First-principles data

crystal  space group  case  theory  remark  result
SrSc2Se4O12  P-1  Sc-site Mn (MnSc), site 1e at 0.5 0.5 0  r2SCAN with HSE06 band edges  further charges may be stable  donor level (0/+) above Ev 1.80 eV; donor level (0/+) below Ec 3.83 eV; acceptor level (−/0) above Ev 2.83 eV; acceptor level (−/0) below Ec 2.79 eV
olivine-type SnMg2S4  -  S interstitial (S_i)  r2SCAN with HSE06 band edges  further charges may be stable  transition level (0/2+) above Ev 0.94 eV; transition level (0/2+) below Ec 2.30 eV; acceptor level (−/0) above Ev 2.90 eV; acceptor level (−/0) below Ec 0.35 eV; double acceptor level (2−/−) above Ev 3.01 eV; double acceptor level (2−/−) below Ec 0.23 eV
wurtzite GaN  P63mc  C on Ga's site next to a vacancy of N  DFT (r2SCAN)  C_Ga–v_N can rearrange into a lower defect; at or just beyond a band edge in HSE06  acceptor level (−/0) above Ev 2.52 eV
CaV2O6  C2/m  V on Ca's site  hybrid DFT (HSE06)  -  acceptor level (−/0) above Ev 3.71 eV; acceptor level (−/0) below Ec 0.80 eV
BaTe (barium monotelluride)  P63/mmc  Ba-site vacancy (VBa)  r2SCAN+rVV10 with HSE06 band edges  -  donor level (0/+) above Ev 0.12 eV; donor level (0/+) below Ec 1.89 eV; double acceptor level (2−/−) above Ev 0.58 eV; double acceptor level (2−/−) below Ec 1.43 eV
cuspidine (Ca4Si2O7F2)  -  O-site N (NO), site 4e at 0.44 0.23 0.62  hybrid DFT (HSE06)  -  acceptor level (−/0) above Ev 2.49 eV; acceptor level (−/0) below Ec 3.97 eV
Al2Ga2As2O9  Pbam  Al-site Mg (MgAl)  hybrid DFT (HSE06)  further charges may be stable  acceptor level (−/0) above Ev 0.63 eV; acceptor level (−/0) below Ec 4.37 eV
Cs3Tb2DyS6  C2/m  interstitial H  r2SCAN+rVV10 with HSE06 band edges  4f levels left out  transition level (−/+) above Ev 2.01 eV; transition level (−/+) below Ec 0.98 eV
Ba2GeO4 (dibarium germanate)  P21/c  Ge-site Al (AlGe)  hybrid DFT (HSE06)  -  acceptor level (−/0) above Ev 1.31 eV; acceptor level (−/0) below Ec 4.51 eV
Zn2OS  I-42d  O interstitial (O_i)  r2SCAN with HSE06 band edges  -  donor level (0/+) above Ev 0.65 eV; donor level (0/+) below Ec 1.91 eV
tetragonal diarsenic pentoxide  -  As-site Ge (GeAs), site 4a at 0.1 0.1 0  r2SCAN with HSE06 band edges  -  acceptor level (−/0) above Ev 1.52 eV; acceptor level (−/0) below Ec 2.16 eV
Sn7Ti3O20  Cmmm  H interstitial (H_i)  hybrid DFT (HSE06)  further charges may be stable  donor level (0/+) above Ev 3.20 eV; donor level (0/+) below Ec 0.50 eV
wurtzite AlN  P63mc  Mg on Al's site next to a vacancy of N  hybrid DFT (HSE06)  -  double acceptor level (2−/−) above Ev 5.41 eV; double acceptor level (2−/−) below Ec 0.19 eV
cristobalite-type BAsO4  I-4  As on B's site  DD-RSH-CAM  further charges may be stable  transition level (0/2+) above Ev 4.88 eV; transition level (0/2+) below Ec 4.66 eV
monoclinic hafnium dioxide  -  Al-Si pair (AlHf–SiHf)  PBE0  some electrons of Al_Hf–Si_Hf(-3) may be the host's own  transition level (3−/−) above Ev 5.64 eV
Cu2BiLaO2S2  P4mm  Bi-site Sn (SnBi)  hybrid DFT (HSE06)  -  acceptor level (−/0) above Ev 0.02 eV; acceptor level (−/0) below Ec 1.40 eV
MgCd3Te4  Amm2  F on Te's site, site 2b at 0.5 0 0.12  r2SCAN+rVV10 with HSE06 band edges  -  transition level (−/+) above Ev 1.30 eV; transition level (−/+) below Ec 0.61 eV
AgYBaSe3  Cmcm  Ba-site K (KBa)  r2SCAN+rVV10 with HSE06 band edges  -  acceptor level (−/0) above Ev 0.03 eV; acceptor level (−/0) below Ec 2.04 eV
Sn2Zr3Se8  C2/m  Zr-site Nb (NbZr), site 4h at 0 0.26 0.5  r2SCAN+rVV10 with HSE06 band edges  -  donor level (0/+) above Ev 0.47 eV; donor level (0/+) below Ec 0.43 eV; acceptor level (−/0) above Ev 0.71 eV; acceptor level (−/0) below Ec 0.19 eV
CaFe2O4-type strontium yttrate  -  O-site vacancy (VO), site 4c at 0.49 0.25 0.28  DD-RSH-CAM  further charges may be stable  double donor level (+/2+) above Ev 3.94 eV; double donor level (+/2+) below Ec 2.88 eV; donor level (0/+) above Ev 5.19 eV; donor level (0/+) below Ec 1.63 eV
pyrite-type magnesium ditelluride  Pa-3  H interstitial (H_i)  r2SCAN+rVV10 with HSE06 band edges  -  transition level (−/+) above Ev 0.82 eV; transition level (−/+) below Ec 1.00 eV
Ga2TeS2  I41md  S-site vacancy (VS)  r2SCAN+rVV10 with HSE06 band edges  -  transition level (0/2+) above Ev 0.44 eV; transition level (0/2+) below Ec 2.57 eV; acceptor level (−/0) above Ev 1.96 eV; acceptor level (−/0) below Ec 1.06 eV; double acceptor level (2−/−) above Ev 2.13 eV; double acceptor level (2−/−) below Ec 0.88 eV
zinc-blende SiGe  F-43m  B on Ge's site next to a vacancy of Si, an ordered alloy  hybrid DFT (HSE06)  -  donor level (0/+) above Ev 0.14 eV; donor level (0/+) below Ec 0.95 eV; acceptor level (−/0) above Ev 0.42 eV; acceptor level (−/0) below Ec 0.67 eV; double acceptor level (2−/−) above Ev 0.86 eV; double acceptor level (2−/−) below Ec 0.23 eV
2H-molybdenum(IV) sulfide  -  F-P pair (FS–PS)  DFT (r2SCAN)  -  acceptor level (−/0) above Ev 0.85 eV